intermetallic LaPtIn4 (space group Cmcm, orthorhombic) was studied in r²SCAN, with independent particles, where its k (film, λ = 193 nm) equals 1.98, its optical constant n of the film at a wavelength of 193 nm equals 0.97 and its absorber thickness for OD = 3 at λ = 193 nm equals 57 nm.
Within r²SCAN, with independent particles, La2CdGe3 (lanthanum cadmium germanide) (space group Pnma, orthorhombic) is found to have a k (film, λ = 193 nm) of 2.18 and an optical constant n of the film at a wavelength of 193 nm of 1.15.
intermetallic Nd11Rh4Cd9 (space group Cmmm, orthorhombic) was studied in r²SCAN, with independent particles, where its k (film, λ = 193 nm) equals 1.88, its optical constant n of the film at a wavelength of 193 nm equals 1.01 and its absorber thickness for OD = 3 at λ = 193 nm equals 60 nm.
Within r²SCAN with the gap of HSE06, with independent particles, La2NiOsO6 (lanthanum nickel osmium oxide) (space group P21/c, monoclinic) is found to have a k (film, λ = 193 nm) of 0.74, an optical constant n of the film at a wavelength of 193 nm of 2.40 and an absorber thickness for OD = 3 at λ = 193 nm of 139 nm.
AgCuVO4 (silver copper vanadium oxide) (space group Pnma, orthorhombic) was studied in r²SCAN with the gap of HSE06, with independent particles, where its k (film, λ = 193 nm) equals 1.05 and its optical constant n of the film at a wavelength of 193 nm equals 2.51.
Within r²SCAN, with independent particles, CrB-type ScSi (space group Cmcm, orthorhombic) is found to have a k (film, λ = 193 nm) of 2.50 and an optical constant n of the film at a wavelength of 193 nm of 1.80.
Ca4Ni3In16 (space group P4/mmm) was studied in r²SCAN, with independent particles, where its k (film, λ = 193 nm) equals 1.97, its optical constant n of the film at a wavelength of 193 nm equals 0.67 and its absorber thickness for OD = 3 at λ = 193 nm equals 59 nm.
intermetallic LaMg4Cu (space group P-62m, hexagonal) was studied in r²SCAN, with independent particles, where its k (film, λ = 193 nm) equals 1.68 and its optical constant n of the film at a wavelength of 193 nm equals 0.44.